At the HSE06 with spin–orbit coupling level, Al0.4375Ga0.5625Sb/InP0.625Sb0.375 on Al0.4375Ga0.5625Sb(001) shows a ΔEc (second layer relative to the first layer) of -0.825 eV, a ΔEv (first layer relative to the second layer) of 0.219 eV, a computed band gap Eg of the first layer of 1.125 eV and a computed band gap Eg of the second layer of 0.519 eV.

According to HSE06 with spin–orbit coupling, the AlAs0.5625Sb0.4375/In0.625Ga0.375As interface, pseudomorphic on InP(001) has a ΔEc (second layer relative to the first layer) of -0.911 eV, a ΔEv (first layer relative to the second layer) of -0.106 eV, a computed band gap Eg of the first layer of 1.553 eV and a computed band gap Eg of the second layer of 0.536 eV.

At the a dielectric-dependent hybrid with spin–orbit coupling level, CaSnO3/YLuO3 on KTaO3(001) (remark: this method failed a lab check: barrier for electrons) shows a ΔEc (second layer relative to the first layer) of 2.899 eV.

At the a dielectric-dependent hybrid with spin–orbit coupling level, LaAlO3/LaAl0.5Ga0.5O3 on LaAl0.5Ga0.5O3(001) (remark: this method failed a lab check: barrier for electrons) shows a ΔEc (second layer relative to the first layer) of 0.556 eV.

At the HSE06 with spin–orbit coupling level, the Ge/Si0.9375Sn0.0625 interface, pseudomorphic on Si(001) shows a ΔEc (second layer relative to the first layer) of -0.417 eV, a ΔEv (first layer relative to the second layer) of 0.808 eV, a computed band gap Eg of the first layer of 0.455 eV and a computed band gap Eg of the second layer of 0.846 eV.

At the HSE06 with spin–orbit coupling level, GaAs0.0625Sb0.9375/In0.875Ga0.125As on GaSb(001) shows a ΔEc (second layer relative to the first layer) of -0.781 eV, a ΔEv (first layer relative to the second layer) of 0.499 eV, a computed band gap Eg of the first layer of 0.500 eV and a computed band gap Eg of the second layer of 0.218 eV.

At the HSE06 with spin–orbit coupling level, the Zn0.9375Cd0.0625S0.5625Te0.4375/Zn0.5625Cd0.4375S interface, pseudomorphic on GaAs(001) shows a ΔEc (second layer relative to the first layer) of -0.549 eV, a ΔEv (first layer relative to the second layer) of 1.069 eV, a computed band gap Eg of the first layer of 2.077 eV and a computed band gap Eg of the second layer of 2.596 eV.

At the HSE06 with spin–orbit coupling level, the InSb/Cd0.625Mg0.375Te interface, pseudomorphic on Cd0.625Mg0.375Te(110) (remark: this method failed a lab check: barrier for electrons) shows a ΔEc (second layer relative to the first layer) of 0.712 eV.

At the HSE06 with spin–orbit coupling level, the AlAs0.5625Sb0.4375/CdS interface, pseudomorphic on InP(110) (remark: this method failed a lab check: barrier for electrons) shows a ΔEc (second layer relative to the first layer) of -0.988 eV.

According to HSE06 with spin–orbit coupling, the Si0.5625Ge0.4375/Si0.3125Ge0.6875 interface, pseudomorphic on Ge(001) has a ΔEc (second layer relative to the first layer) of 0.243 eV, a ΔEv (first layer relative to the second layer) of -0.129 eV, a computed band gap Eg of the first layer of 0.640 eV and a computed band gap Eg of the second layer of 0.753 eV.

At the HSE06 with spin–orbit coupling level, the Al0.375Ga0.625As/In0.125Ga0.875As0.75P0.25 interface, pseudomorphic on AlAs(110) shows a ΔEc (second layer relative to the first layer) of -0.304 eV, a ΔEv (first layer relative to the second layer) of -0.135 eV, a computed band gap Eg of the first layer of 1.781 eV and a computed band gap Eg of the second layer of 1.341 eV.

According to HSE06 with spin–orbit coupling, the Al0.5Ga0.5Sb/In0.875Al0.125As0.9375Sb0.0625 interface, pseudomorphic on InAs(001) has a ΔEc (second layer relative to the first layer) of -1.140 eV, a ΔEv (first layer relative to the second layer) of 0.394 eV, a computed band gap Eg of the first layer of 1.177 eV and a computed band gap Eg of the second layer of 0.432 eV.

At the HSE06 with spin–orbit coupling level, the Si0.25Ge0.75/Si0.375Ge0.625 interface, pseudomorphic on Ge(001) shows a ΔEc (second layer relative to the first layer) of -0.137 eV, a ΔEv (first layer relative to the second layer) of 0.069 eV, a computed band gap Eg of the first layer of 0.788 eV and a computed band gap Eg of the second layer of 0.719 eV.

At the a dielectric-dependent hybrid with spin–orbit coupling level, the β-Ga2O3/β-Al0.75In0.25GaO3 interface, pseudomorphic on β-Al0.5In0.25Ga1.25O3(001) shows a ΔEc (second layer relative to the first layer) of 0.438 eV, a computed band gap Eg of the first layer of 4.972 eV and a computed band gap Eg of the second layer of 5.437 eV.

According to HSE06 with spin–orbit coupling, the Al0.5Ga0.5N/GaN interface, pseudomorphic on GaN(0001) has a ΔEc (second layer relative to the first layer) of -0.567 eV, a computed band gap Eg of the first layer of 4.121 eV and a computed band gap Eg of the second layer of 3.223 eV.

At the HSE06 with spin–orbit coupling level, the ZnS0.125Te0.875/ZnSe0.8125Te0.1875 interface, pseudomorphic on MgSe(001) shows a ΔEc (second layer relative to the first layer) of -0.599 eV, a ΔEv (first layer relative to the second layer) of 0.464 eV, a computed band gap Eg of the first layer of 1.946 eV and a computed band gap Eg of the second layer of 1.811 eV.

At the HSE06 with spin–orbit coupling level, the In0.5625Ga0.4375As/InP0.8125Sb0.1875 interface, pseudomorphic on InP(001) shows a ΔEc (second layer relative to the first layer) of 0.255 eV, a ΔEv (first layer relative to the second layer) of -0.043 eV, a computed band gap Eg of the first layer of 0.601 eV and a computed band gap Eg of the second layer of 0.813 eV.

At the HSE06 with spin–orbit coupling level, the GaAs0.4375P0.5625/GaP interface, pseudomorphic on GaAs0.4375P0.5625(001) shows a ΔEc (second layer relative to the first layer) of -0.237 eV, a ΔEv (first layer relative to the second layer) of 0.169 eV, a computed band gap Eg of the first layer of 2.023 eV and a computed band gap Eg of the second layer of 1.955 eV.

According to HSE06 with spin–orbit coupling, Cd0.9375Mg0.0625Te/Cd0.25Mg0.75Te on CdTe(001) has a ΔEc (second layer relative to the first layer) of 0.630 eV, a ΔEv (first layer relative to the second layer) of 0.439 eV, a computed band gap Eg of the first layer of 1.359 eV and a computed band gap Eg of the second layer of 2.429 eV.

According to HSE06 with spin–orbit coupling, In0.875Al0.125As/AlSb on GaSb(001) has a ΔEc (second layer relative to the first layer) of 1.237 eV, a ΔEv (first layer relative to the second layer) of -0.230 eV, a computed band gap Eg of the first layer of 0.448 eV and a computed band gap Eg of the second layer of 1.456 eV.

According to HSE06 with spin–orbit coupling, the In0.875Al0.0625Ga0.0625P/GaAs0.5Sb0.5 interface, pseudomorphic on InP(001) has a ΔEc (second layer relative to the first layer) of 0.083 eV, a ΔEv (first layer relative to the second layer) of -0.798 eV, a computed band gap Eg of the first layer of 1.456 eV and a computed band gap Eg of the second layer of 0.741 eV.

According to HSE06 with spin–orbit coupling, the Al0.75Ga0.25As0.8125P0.1875/In0.4375Ga0.5625P interface, pseudomorphic on GaAs(001) has a ΔEc (second layer relative to the first layer) of 0.034 eV, a ΔEv (first layer relative to the second layer) of -0.020 eV, a computed band gap Eg of the first layer of 1.941 eV and a computed band gap Eg of the second layer of 1.955 eV.

At the HSE06 with spin–orbit coupling level, the In0.25Ga0.75P/Al0.6875Ga0.3125As0.1875P0.8125 interface, pseudomorphic on GaP(001) shows a ΔEc (second layer relative to the first layer) of -0.345 eV, a ΔEv (first layer relative to the second layer) of 0.350 eV, a computed band gap Eg of the first layer of 2.022 eV and a computed band gap Eg of the second layer of 2.027 eV.

At the HSE06 with spin–orbit coupling level, In0.0625Al0.9375As0.375P0.625/In0.375Ga0.625P on GaAs(001) shows a ΔEc (second layer relative to the first layer) of 0.314 eV, a ΔEv (first layer relative to the second layer) of -0.271 eV, a computed band gap Eg of the first layer of 1.909 eV and a computed band gap Eg of the second layer of 1.951 eV.

At the HSE06 with spin–orbit coupling level, the In0.6875Al0.3125P/In0.375Al0.625As interface, pseudomorphic on InP(001) shows a ΔEc (second layer relative to the first layer) of -0.016 eV, a ΔEv (first layer relative to the second layer) of -0.208 eV, a computed band gap Eg of the first layer of 1.835 eV and a computed band gap Eg of the second layer of 1.611 eV.

At the HSE06 with spin–orbit coupling level, the Hg0.625Zn0.375Se0.125Te0.875/Hg0.625Cd0.375S0.375Te0.625 interface, pseudomorphic on Zn0.4375Cd0.5625Te(001) shows a ΔEc (second layer relative to the first layer) of -0.280 eV, a ΔEv (first layer relative to the second layer) of 0.185 eV, a computed band gap Eg of the first layer of 0.342 eV and a computed band gap Eg of the second layer of 0.246 eV.

According to HSE06 with spin–orbit coupling, the Si0.5625Ge0.4375/Ge interface, pseudomorphic on Si0.25Ge0.75(001) has a ΔEc (second layer relative to the first layer) of 0.352 eV, a ΔEv (first layer relative to the second layer) of -0.447 eV, a computed band gap Eg of the first layer of 0.798 eV and a computed band gap Eg of the second layer of 0.704 eV.

According to HSE06 with spin–orbit coupling, In0.875Ga0.125As0.5625Sb0.4375/InAs0.4375Sb0.5625 on GaSb(001) (remark: a layer has next to no gap) has a ΔEc (second layer relative to the first layer) of 0.055 eV, a ΔEv (first layer relative to the second layer) of -0.137 eV, a computed band gap Eg of the first layer of 0.098 eV and a computed band gap Eg of the second layer of 0.017 eV.

According to a dielectric-dependent hybrid with spin–orbit coupling, the BaHf0.75Sn0.25O3/PbSnO3 interface, pseudomorphic on PbSnO3(001) (remark: this method failed a lab check: barrier for electrons) has a ΔEc (second layer relative to the first layer) of -2.376 eV.

According to a dielectric-dependent hybrid with spin–orbit coupling, the SrSnO3/CaZrO3 interface, pseudomorphic on PrScO3(001) (remark: this method failed a lab check: barrier for electrons) has a ΔEc (second layer relative to the first layer) of 1.988 eV.

At the HSE06 with spin–orbit coupling level, the AlAs0.9375P0.0625/In0.625Ga0.375P interface, pseudomorphic on GaAs(001) shows a ΔEc (second layer relative to the first layer) of -0.096 eV, a ΔEv (first layer relative to the second layer) of -0.146 eV, a computed band gap Eg of the first layer of 1.987 eV and a computed band gap Eg of the second layer of 1.745 eV.

At the HSE06 with spin–orbit coupling level, the Cd0.1875Mg0.8125S/Zn0.875Cd0.125Se interface, pseudomorphic on GaAs(001) shows a ΔEc (second layer relative to the first layer) of -0.339 eV, a ΔEv (first layer relative to the second layer) of -1.411 eV, a computed band gap Eg of the first layer of 3.889 eV and a computed band gap Eg of the second layer of 2.139 eV.